1. orthorhombic iridium monosilicide in Pnma, #62, free-standing 3.14 nm thick (001) film, 40-atomic-layer slab, Si-terminated on both sides, unrelaxed spacing of 0.89 Å to the subsurface Ir layer, T = 300 K, transport along [010], projected onto atomic spheres: DFT (r2SCAN) fraction of the ballistic conductance carried by surface states (more than 75% of their weight within 5 Å of the surface) 17 %